The reaction O-H* + GeH4 → O-GeH3* + H2 on amorphous SiO2 with 4.1 OH per nm² (1.45 nm² cell, gas at 10 Pa) was studied in transition-state theory on optB88-vdW//r2SCAN+rVV10 (remark: r2SCAN+rVV10 missed its lab check on sticking probabilities; one patch of a glass that a learned potential made; the adsorbed and transition states count from slightly different forms of the surface; the slab has a lower form), where its log10 of the net rate per site in s⁻¹, ignoring competing reactions (150 °C) equals -13.3, its log10 of the net rate per site in s⁻¹, ignoring competing reactions (250 °C) equals -10.6, its log10 of the net rate per site in s⁻¹, ignoring competing reactions (350 °C) equals -8.7 and its log10 of the net rate per site in s⁻¹, ignoring competing reactions (450 °C) equals -7.3.

Within transition-state theory on rev-vdW-DF2//r2SCAN+rVV10, the reaction Mo(cht)(CO)3 → C10H7MoO3* + H* (by C-H scission; Mo(cht)(CO)3 = tricarbonyl(cycloheptatriene)molybdenum) on bare W(110) (1.13 nm² cell, gas at 10 Pa) (remark: this method missed its lab check on sticking probabilities; the adsorbed molecule has a nearly broken bond) is found to have a log10 of the net rate per site in s⁻¹, ignoring competing reactions (150 °C) of 4.2, a log10 of the net rate per site in s⁻¹, ignoring competing reactions (250 °C) of 4.1, a log10 of the net rate per site in s⁻¹, ignoring competing reactions (350 °C) of 4.1 and a log10 of the net rate per site in s⁻¹, ignoring competing reactions (450 °C) of 4.1.

Within transition-state theory on rev-vdW-DF2//r2SCAN+rVV10, the reaction O-H* + Ru(cymene)(chd) → O-Ru(chd)(cymene·H)* (Ru(cymene)(chd) = (1,3-cyclohexadiene)(p-cymene)ruthenium) on amorphous Al2O3 film surface with an areal OH density of 7.2/nm² (1.11 nm² supercell, gas pressure 10 Pa) (remark: this method missed its lab check on sticking probabilities; a lower path may exist; an approximate top, which may be no true saddle; crowded by its periodic images; includes a surface proton's move; one patch of a glass that a learned potential made; the product can fall back, so it assumes a further step that takes 1 s; the slab has a lower form) is found to have a log10 of the net rate per site in s⁻¹, ignoring competing reactions (150 °C) of -17.9, a log10 of the net rate per site in s⁻¹, ignoring competing reactions (250 °C) of -17.5, a log10 of the net rate per site in s⁻¹, ignoring competing reactions (350 °C) of -17.3 and a log10 of the net rate per site in s⁻¹, ignoring competing reactions (450 °C) of -17.1.

The reaction Hf(NEtMe)4 → C12H31HfN4* + H* (by C-H scission; Hf(NEtMe)4 = tetrakis(ethylmethylamido)hafnium) at a full inhibitor layer of ethanol (bound by EtOH → C2H5O* + ½ H2; 5.7 per nm²), less one molecule per cell, on clean Ru(0001) (1.57 nm² supercell, gas pressure 10 Pa) was studied in transition-state theory on optB88-vdW//r2SCAN+rVV10 (remark: not checked against measurements; assumes that the H is carried off; with estimated vibrations), where its log10 of the net rate per site in s⁻¹, ignoring competing reactions (150 °C) equals -5.6, its log10 of the net rate per site in s⁻¹, ignoring competing reactions (250 °C) equals -5.8 and its log10 of the net rate per site in s⁻¹, ignoring competing reactions (350 °C) equals -6.0.

The reaction Ru(tmm)(CO)3 → Ru(tmm)(CO)2* + CO (Ru(tmm)(CO)3 = tricarbonyl(trimethylenemethane)ruthenium) at a full inhibitor layer of butyltrihydroxysilane (bound by Si(nBu)(OH)3 + NH2* → SiC4H11O3* + NH3; 3.4 per nm²), less one molecule per cell, on amorphous Si3N4 with 4.3 NH2 and 4.3 NH per nm² (1.16 nm² cell, gas at 10 Pa) was studied in transition-state theory on r2SCAN+rVV10 (remark: not checked against measurements; its edge-sharing tetrahedra may be unusually reactive; one patch of a glass that a learned potential made; the reference layer relaxed to a lower form; the slab has a lower form; with estimated vibrations), where its log10 of the net rate per site in s⁻¹, ignoring competing reactions (150 °C) equals -18.5, its log10 of the net rate per site in s⁻¹, ignoring competing reactions (250 °C) equals -15.0 and its log10 of the net rate per site in s⁻¹, ignoring competing reactions (350 °C) equals -12.6.

The reaction O-H* + SiMe3(NMe2) → O-SiMe3* + HNMe2 (SiMe3(NMe2) = (dimethylamino)trimethylsilane) on aminated m-HfO2(001) (3.8 μ-NH2 and 3.8 μ-OH per nm²) (1.06 nm² supercell, gas pressure 10 Pa) was studied in transition-state theory on ωB97M-V//r2SCAN+rVV10 (remark: r2SCAN+rVV10 missed its lab check on sticking probabilities; a lower path may exist; the slab has a lower form; with estimated vibrations), where its log10 of the net rate per site in s⁻¹, ignoring competing reactions (150 °C) equals -21.5, its log10 of the net rate per site in s⁻¹, ignoring competing reactions (250 °C) equals -17.9, its log10 of the net rate per site in s⁻¹, ignoring competing reactions (350 °C) equals -15.4 and its log10 of the net rate per site in s⁻¹, ignoring competing reactions (450 °C) equals -13.6.

Within transition-state theory on optB88-vdW//r2SCAN+rVV10, the reaction MoO2Cl2 → MoO2Cl* + Cl* at a full inhibitor layer of (diethylamino)trimethylsilane (bound by SiMe3(NEt2) → C4H10N* + SiC3H9*; 1.3 per nm²) on bare Mo(110) (1.54 nm² cell, gas at 10 Pa) (remark: not checked against measurements; a lower path may exist; from a constrained structure, not a true saddle; the inhibitors move aside, over an unknown barrier; the top may be a constrained point on the way into the layer; with estimated vibrations) is found to have a log10 of the net rate per site in s⁻¹, ignoring competing reactions (250 °C) of 3.2, a log10 of the net rate per site in s⁻¹, ignoring competing reactions (400 °C) of 2.4 and a log10 of the net rate per site in s⁻¹, ignoring competing reactions (550 °C) of 1.9.